Simulation summary

Al5GaSb6 (space group Pm, monoclinic), shear strain of +1.12% between the [010] and [100] directions by HSE06@PBE → calculated minimum direct band gap 1.460 eV
Ni5Pt6Mn (space group P4/mmm, tetragonal), +2% (001) biaxial strain by GGA-PBE → net spin moment 0.8 μB/atom
RhCo3 (space group Cmc21) by SevenNet-0 (machine-learned potential) (remark: without LO-TO splitting) → highest Γ-point phonon frequency 262 cm-1
NiPd2CoGe4 (space group Pm, monoclinic) by MACE-MPA-0 (machine-learned potential) → Hill shear modulus 51.43 GPa, VRH Young's modulus 135.7 GPa
In3B3P5As (space group P3m1, trigonal), uniaxial strain ∥ [0001]: +2% by GGA-PBE → unit cell dimension a 3.677 Å, unit-cell edge length c 19.52 Å, calculated density 4.407 g/cm3, mean nearest-neighbor separation 2.207 Å, shortest center-to-vertex distance in the P coordination polyhedron 1.976 Å, distance from phosphorus to the furthest atom in its first coordination sphere 2.531 Å
GeBiSbTe4 (space group R-3m, rhombohedral), under an applied pressure of 8 GPa by rVV10 → mean atomic volume 29 Å³/atom
MnCs2S2 (space group Ibam, orthorhombic) by WC → max. atomic spin moment ms 4.107 Bohr magnetons
Al2GaPAs2 (space group I-4m2, tetragonal) by GGA-PBE → mean atomic volume 23 Å³/atom